Computed values

At the r²SCAN level, Y substituting for Ba (Y$_{\mathrm{Ba}}$) in Ba$_{2}$Ti$_{6}$O$_{13}$ (space group C2/m, #12) (1 in 4) shows a lattice constant a of 14.72 Å, a lattice constant b of 3.943 Å, a lattice constant c of 9.203 Å and a change in volume per atom of -1.180 %.
According to r²SCAN, Li substituting for Au (Li$_{\mathrm{Au}}$) (next to 4 Ni and 8 Zn) in Ni$_{3}$Au$_{2}$Zn$_{3}$ (space group P$\bar{4}$m2, #115) (12.5% Li) has a lattice constant a of 3.723 Å, a lattice constant c of 7.565 Å, a mean distance from the doped site to its 12 nearest neighbours of 2.632 Å and a change in volume per atom of -1.149 %.
At the r2SCAN+D3(BJ) level, Sn$_{2}$TeS$_{6}$ (space group P$\bar{3}$1m, #162) shows a lattice constant a of 6.426 Å and a lattice constant c of 5.971 Å.
At the r²SCAN level, P substituting for Te (P$_{\mathrm{Te}}$) (site 2 of 2) in Cu$_{2}$CdSnSTe$_{3}$ (space group Cm, #8) (1 in 12) shows a lattice constant a of 8.505 Å, a lattice constant b of 8.559 Å, a lattice constant c of 7.288 Å, a mean distance from the doped site to its 4 nearest neighbours of 2.377 Å and a change in volume per atom of -2.244 %.